First-principles data

With r2SCAN+rVV10, we obtain for a single Sn atom on pristine α-Al2O3(0001) a d_min(adatom–O) at the saddle point of the lowest-energy hopping path of 2.36 Å, a zTS − z_top(clean) for the lowest-barrier hop of 1.96 Å, an atoms-in-molecules (AIM) charge at the saddle point of the minimum-barrier hop of 0.17 e and an abs(ms) of the adatom from Hirshfeld partitioning, saddle point of the lowest-barrier hop of 0.00 Bohr magnetons.